Computed values

crystal; symmetry; expt.; functional; shear modulus [GPa]; Young's modulus [GPa]; Poisson ratio; density [g/cm³]; hydrostatic bulk modulus [GPa]; universal anisotropy index
intermetallic ZrCoRuAl; F-43m; -; r2SCAN meta-GGA; 108; 267; 0.23; 7.95; 166; 0.01
Tutton's salt Cs2Mn(SO4)2·6H2O; -; density = 2.7375 g/cm³ (Tutton salt, 293 K); r²SCAN+U; 8.8; 23.6; 0.34; 2.78; 24.8; 0.84